First-principles data

Compound & Space group & Theory & Result \\
\hline
W3GeSi2 & P4/mmm & GGA-PBEsol & ρλ figure of merit for c-axis transport 8.186 10⁻¹⁶ Ω m² \\
HgZn5S4Te2 & Cm & HSE & ΔE_f -0.7 eV per atom \\